Computed values

At the a collision-limit estimate on CCSD(T)//PBE0-D3(BJ) level, the gas-phase reaction CH2F2 → CHF2 + H (remark: not checked against measurements) shows a log10 of an upper bound on the high-pressure rate constant in s⁻¹ at 200 °C of -29.8, a log10 of an upper bound on the high-pressure rate constant in s⁻¹ at 300 °C of -21.6 and a log10 of an upper bound on the high-pressure rate constant in s⁻¹ at 400 °C of -15.8.